DFT results

| Compound | System | Method | Remark | Result |
|---|---|---|---|---|
| antiparallel bilayer of InSe sliding from AbbA BaaB to AbbA CbbC stacking | sites lettered from the bottom, anions in capitals | rev-vdW-DF2 | not checked against measurements; sensitive to the choice of valence shells | interlayer binding energy (in AbbA CbbC stacking) 16.12 meV/Å²; sliding barrier (out of AbbA CbbC stacking) 24.33 meV per unit cell; sliding barrier per area (out of AbbA CbbC stacking) 1.725 meV/Å²; sliding barrier (out of AbbA BaaB stacking) 15.24 meV per unit cell; peak interlayer shear stress (out of AbbA CbbC stacking) 367 MPa |
| antiparallel bilayer of GaSe sliding from AbbA BaaB to AbbA CbbC stacking | sites lettered from the bottom, anions in capitals | optB86b-vdW | not checked against measurements; sensitive to the choice of valence shells | interlayer binding energy (in AbbA CbbC stacking) 18.69 meV/Å²; sliding barrier (out of AbbA CbbC stacking) 15.71 meV per unit cell; sliding barrier per area (out of AbbA CbbC stacking) 1.274 meV/Å²; sliding barrier (out of AbbA BaaB stacking) 13.08 meV per unit cell; peak interlayer shear stress (out of AbbA CbbC stacking) 300 MPa |
| parallel-stacked heterobilayer of SnS2 on GaSe sliding from the AbbA BcA to the AbbA CaB configuration | sites lettered from the bottom, anions in capitals, strained to a common lattice | optB86b-vdW | not checked against measurements; sensitive to the choice of valence shells | interlayer binding energy (in AbbA BcA stacking) 19.60 meV/Å²; sliding barrier (out of AbbA BcA stacking) 19.91 meV per unit cell; sliding barrier per area (out of AbbA BcA stacking) 1.660 meV/Å²; sliding barrier (out of AbbA CaB stacking) 12.86 meV per unit cell; peak interlayer shear stress (out of AbbA BcA stacking) 357 MPa |
| parallel-stacked heterobilayer of SnSe2 on GaSe sliding from the AbbA BcA to the AbbA CaB configuration | sites lettered from the bottom, anions in capitals, strained to a common lattice | LDA | not checked against measurements; the LDA lacks long-range dispersion | interlayer binding energy (in AbbA BcA stacking) 10.41 meV/Å² |